First-principles data

According to transition-state theory on rev-vdW-DF2//r²SCAN+rVV10, the reaction phenol → OPh* + H* (by O-H scission, opening one of the surface's Si-N bonds) on amorphous Si3N4 film surface with NH2 and NH site densities of 4.3 and 4.3 nm⁻², respectively (1.16 nm² slab cell, gas phase at 10 Pa) (remark: this method missed its lab check on sticking probabilities; its edge-sharing tetrahedra may be unusually reactive; one patch of a glass that a learned potential made; the slab has a lower form) has a Arrhenius activation energy of the reaction from the adsorbed state (250 °C) of 1.13 eV, a log10 of the rate constant of the reaction from the adsorbed state in s⁻¹ (250 °C) of 1.8, a log10 of the reverse rate constant in s⁻¹ (250 °C) of -1.0 and a log10 of the forward rate per site in s⁻¹, ignoring the reverse reaction (250 °C) of -2.7.
At the transition-state theory on HSE06-D3(BJ)//r²SCAN+rVV10 level, the reaction O-H* + AlMe3 → O-AlMe2* + CH4 (AlMe3 = trimethylaluminium) at a full inhibitor layer of acetic acid (bound by AcOH + OH* → C2H3O2* + H2O; 3.4 per nm²), less one molecule per cell, on amorphous SiO2 with 4.1 OH per nm² (1.45 nm² cell, gas at 10 Pa) (remark: not checked against measurements; one patch of a glass that a learned potential made; the slab has a lower form; with estimated vibrations) shows a Arrhenius activation energy of the reaction from the adsorbed state (250 °C) of 0.59 eV, a log10 of the rate constant of the reaction from the adsorbed state in s⁻¹ (250 °C) of 7.4, a log10 of the reverse rate constant in s⁻¹ (250 °C) of -5.1, a Arrhenius activation energy of desorption of the gaseous product (250 °C) of 0.03 eV, a log10 of the rate constant of desorption of the gaseous product in s⁻¹ (250 °C) of 12.6 and a log10 of the reaction probability per collision (250 °C) of -1.2.
According to transition-state theory on ωB97M-V//r²SCAN+rVV10, the reaction Ru(tmm)(CO)3 → Ru(tmm)(CO)2* + CO (Ru(tmm)(CO)3 = tricarbonyl(trimethylenemethane)ruthenium) at a full inhibitor layer of 3-hexyne (bound by hexyne + H* → C6H11*; 2.5 per nm²), less one molecule per cell, on amorphous HfO2 surface with an OH density of 6.7 nm⁻² (1.19 nm² slab cell, gas phase at 10 Pa) (remark: not checked against measurements; one patch of a glass that a learned potential made; with estimated vibrations) has a Arrhenius activation energy of the reaction from the adsorbed state (250 °C) of 1.78 eV, a log10 of the rate constant of the reaction from the adsorbed state in s⁻¹ (250 °C) of -4.0, a log10 of the reverse rate constant in s⁻¹ (250 °C) of 11.0 and a log10 of the reaction probability per collision (250 °C) of -14.1.
According to transition-state theory on r²SCAN+rVV10, the reaction SiMe3(NMe2) → C5H14NSi* + H* (by C-H scission; SiMe3(NMe2) = (dimethylamino)trimethylsilane) on clean (10-10) surface of ruthenium (0.92 nm² slab cell, gas phase at 10 Pa) (remark: this method missed its lab check on sticking probabilities; r2SCAN+rVV10's magnetism here may be an artefact) has a Arrhenius activation energy of the reaction from the adsorbed state (250 °C) of 0.29 eV, a log10 of the prefactor of the reaction from the adsorbed state in s⁻¹ (250 °C) of 12.7, a log10 of the rate constant of the reaction from the adsorbed state in s⁻¹ (250 °C) of 9.9, a log10 of the reverse rate constant in s⁻¹ (250 °C) of 4.3 and a log10 of the reaction probability per collision (250 °C) of 0.0.
At the transition-state theory on r²SCAN+rVV10 level, the reaction nPrCOOH → C4H7O* + O* + H* (in which further bonds part too; nPrCOOH = butanoic acid) on clean (110) surface of tungsten (1.13 nm² slab cell, gas phase at 10 Pa) (remark: this method missed its lab check on sticking probabilities; the adsorbed molecule has a nearly broken bond; with estimated vibrations) shows a Arrhenius activation energy of the reaction from the adsorbed state (250 °C) of 0.47 eV, a log10 of the prefactor of the reaction from the adsorbed state in s⁻¹ (250 °C) of 13.3 and a log10 of the rate constant of the reaction from the adsorbed state in s⁻¹ (250 °C) of 8.8.
According to transition-state theory on rev-vdW-DF2//r²SCAN+rVV10, the reaction O-H* + Zr(NMe2)4 → O-Zr(NMe2)3* + HNMe2 (Zr(NMe2)4 = tetrakis(dimethylamido)zirconium) on amorphous Al2O3 surface with an OH density of 7.2 nm⁻² (1.11 nm² slab cell, gas phase at 10 Pa) (remark: this method missed its lab check on sticking probabilities; crowded by its periodic images; includes a surface proton's move; one patch of a glass that a learned potential made; the slab has a lower form) has a Arrhenius activation energy of the reaction from the adsorbed state (250 °C) of 0.06 eV and a log10 of the rate constant of the reaction from the adsorbed state in s⁻¹ (250 °C) of 11.2.
According to transition-state theory on r²SCAN+rVV10, the reaction HfCp(NMe2)3 → C11H22HfN3* + H* (by C-H scission; HfCp(NMe2)3 = (cyclopentadienyl)tris(dimethylamido)hafnium) at a full inhibitor layer of ethanol (bound by EtOH → C2H5O* + ½ H2; 4.7 per nm²) on bare Cu(111) (1.48 nm² cell, gas at 10 Pa) (remark: not checked against measurements; the inhibitors move aside, over an unknown barrier; with estimated vibrations) has a Arrhenius activation energy of the reaction from the adsorbed state (250 °C) of 1.10 eV, a log10 of the prefactor of the reaction from the adsorbed state in s⁻¹ (250 °C) of 12.7, a log10 of the rate constant of the reaction from the adsorbed state in s⁻¹ (250 °C) of 2.1 and a log10 of the reaction probability per collision (250 °C) of -12.6.
At the transition-state theory on r²SCAN+rVV10 level, the reaction [CH3O]* + Ru(tmm)(CO)3 → [CH3O]Ru(tmm)(CO)2* + CO (Ru(tmm)(CO)3 = tricarbonyl(trimethylenemethane)ruthenium) at a full inhibitor layer of trimethoxy(propyl)silane (bound by Si(nPr)(OMe)3 → SiC5H13O2* + CH3O*; 1.7 per nm²), less one molecule per cell, on clean TiN(100) (1.78 nm² slab cell, gas phase at 10 Pa) (remark: not checked against measurements; a spectator ligand has slipped on or left its metal; from a constrained structure, not a true saddle; with estimated vibrations) shows a Arrhenius activation energy of the reaction from the adsorbed state (250 °C) of 2.09 eV, a log10 of the prefactor of the reaction from the adsorbed state in s⁻¹ (250 °C) of 13.1, a log10 of the rate constant of the reaction from the adsorbed state in s⁻¹ (250 °C) of -7.1, a log10 of the reverse rate constant in s⁻¹ (250 °C) of 9.5 and a log10 of the reaction probability per collision (250 °C) of -10.1.